Calculated properties

When MoW₂Nb (Cmm2) ((010)-plane biaxial strain: -2%) is calculated with MS2, the density of states within about 0.2 eV of the Fermi level is 0.410 states/eV per atom and the mean Fermi velocity is 7.650 10⁵ m/s. We ran PBEsol on Sn₃Cu₂Ni₆Pd (P3̄m1) (P = 4.5 GPa) and found that its volume is 12.8 Å³/atom.